First-principles data

Compound  Symmetry  System  Method  Remark  Result
ordered Y₂GaSn₁.₅Ge₀.₅  No. 8  -  r²SCAN  -  transverse speed of sound in a polycrystal 2.333 km/s; elastic Debye temperature 266.6 K
Ba₂Sr₇ intermetallic  No. 162  neutral Ba vacancy (V(Ba)), Sr-rich limit, 27-atom supercell  r²SCAN  doubtful: the cells may be in different spin or electronic states, so their differences needn't come from the stated change  formation energy 0.39 eV
CdHg₂SeTe₂(100) slab  No. 36  13.5 Å slab  PET-OMAD-S+D3(BJ) (machine-learned potential)  -  surface energy 0.36 J/m²
ordered Ba₀.₅Sr₀.₅Al₂S₂Se₂  No. 21  -  HSE  doubtful: it includes the strain energy of another functional's geometry  energy of mixing from BaAl2S2Se2 and SrAl2S2Se2 in the Cccm structure 1.897 meV/atom
zirconium tantalum selenide Zr₂TaSe₆  -  neutral antisite Ta on the Zr sublattice (Ta(Zr)) in a sheet, 36-atom simulation cell  r²SCAN+SOC  -  density of states within about 0.4 eV of the Fermi level 0.392 states/eV per atom
Ni2BiS  Pmma  sheet, 2 layers  vdW-DF2  -  density of states within about 0.2 eV of the Fermi level 0.574 states/eV per atom
Sc8CdAg3  C2/m  -  r²SCAN  -  formation energy -0.15 eV per atom
AcZnPO  R-3m  neutral H interstitial, 32-atom cell, from the pure elements  HSE  doubtful: it includes the strain energy of another functional's geometry  formation energy 1.95 eV
PdNiSn₂ intermetallic  No. 164  (10-10) face, 3.5 Å slab  HSE  doubtful: it includes the strain energy of another functional's geometry  surface energy 1.07 J/m²
titanium molybdenum silicide Ti₃Mo₂Si₃  No. 38  neutral Ti vacancy (V(Ti)) (8-fold site), 32 atoms per supercell, pure elements as reference  HSE  doubtful: it includes the strain energy of another functional's geometry  formation energy 2.78 eV
YAP (YAlO₃)  -  Hg at the Al position (Hg(Al)), 1 in every 8 substituted  r²SCAN  -  net spin moment of the cell 1 μB; largest spin moment on one atom 0.254 μB
ordered In₀.₅Ga₀.₅P(11-20) slab  No. 156  4.0 Å slab  r²SCAN  -  mean distance to the nearest neighbour 2.338 Å; distance between the film's outermost nuclei 2.600 Å; shortest distance between two atoms 2.286 Å
W₃Ag intermetallic  No. 221  Nb at the W position (Nb(W)), 1 in every 24 substituted  GGA-PBEsol  -  density of states within about 0.4 eV of the Fermi level 0.615 states/eV per atom
Mg3Y2  P4/mmm  neutral Mg vacancy (site 4 of 4), 40-atom cell, Y-rich  HSE  doubtful: it includes the strain energy of another functional's geometry  formation energy 1.53 eV
LiYI4  P2/m  sheet, 1 layer  mTASK  -  electron affinity 2.85 eV
yttrium chromium platinum silicide Y₂CrPt₃Si₄  No. 115  -  r²SCAN+rVV10  -  density of states within about 0.4 eV of the Fermi level 0.340 states/eV per atom; spin polarisation near the Fermi level -1.64 %; largest spin moment on one atom 2.841 μB
Ag2CuSnTe4  I-42m  -  MACE-MPA-0 (machine-learned potential)  without LO-TO splitting  highest zone-center phonon frequency 157 cm⁻¹
BaGdAuSe3  Cmcm  neutral Au vacancy, 36-atom cell  GGA-PBEsol  -  mean outward shift of the defect site's first shell of neighbours -0.080 Å; largest shift of a host atom 0.097 Å
stannite-type Cu₂ZnGeSe₄  -  Fe at the Cu position (Fe(Cu)), 1 in every 8 substituted  BEEF-vdW  doubtful: the moment doesn't fit the electron count, so bands are partly filled on this k-mesh  computed gap between filled and empty levels 0.000 eV
V3Al  Pm-3n  Cr substituting for Al, 1 in 8  r²SCAN+rVV10  -  density of states within about 0.4 eV of the Fermi level 1.120 states/eV per atom; spin polarisation near the Fermi level -11.87 %; net spin moment of the cell 11.22 μB; largest spin moment on one atom 1.584 μB
WPt₁₂ intermetallic  No. 204  neutral Pt vacancy (V(Pt)), 26-atom simulation cell  HSE  -  density of states within about 0.4 eV of the Fermi level 0.744 states/eV per atom
ordered In₀.₆Ga₀.₄N  No. 8  neutral In vacancy (V(In)) (site 3 of 3), 30-atom simulation cell  HSE  -  computed widest gap near the Fermi level 0.273 eV; computed gap between filled and empty levels 0.273 eV; net spin moment of the cell 3 μB; largest spin moment on one atom 0.554 μB
Hf3Rh2CuGaAl2  Amm2  (010) surface, 6.2 Å film  r²SCAN+SOC  doubtful: it includes the strain energy of another functional's geometry  surface energy 2.31 J/m²
Fe₅Rh intermetallic  No. 12  (100) face, 8.6 Å slab  HSE  doubtful: it includes the strain energy of another functional's geometry  surface energy 2.01 J/m²
ordered Pd₃PtZn₀.₅Cd₁.₅  No. 107  -  PET-OMat-S (machine-learned potential)  -  volume 16.3 Å³ per atom
ordered Ag₂Te₀.₅Se₁.₅S  No. 8  -  GGA-PBEsol  doubtful: the cell and its end members may not have kept one structure  energy of mixing from Ag4TeSe5 and Ag4TeS5 in the I4/m structure 1.992 meV/atom
barium magnesium yttrium oxide BaMgY₂O₅  No. 71  (100) face, 5.6 Å slab  HSE12  doubtful: it includes the strain energy of another functional's geometry  surface energy 1.39 J/m²
Ba2CuP2O8  -  (001) film, about 13 Å thick, with S for the outermost O  HSE  -  net magnetic moment 0.08 μB per atom
aluminum niobium oxide AlNbO₄  No. 109  (100) face, 9.7 Å slab  GGA-PBEsol  -  ionization potential 7.38 eV
W₂Ga₂Al₇ intermetallic  No. 12  (010) face, 12.2 Å slab  HISS+SOC  -  density of states within about 0.2 eV of the Fermi level 0.387 states/eV per atom
magnesium lead selenide MgPbSe₂  No. 160  (11-20) face, 12.0 Å slab  MACE-MPA-0 (machine-learned potential)  -  surface energy 0.29 J/m²
Ti₄AgAl₅ intermetallic  No. 123  neutral Al vacancy (V(Al)) (site 1 of 3), 40-atom simulation cell  GGA-PBEsol  -  density of states within about 0.4 eV of the Fermi level 0.739 states/eV per atom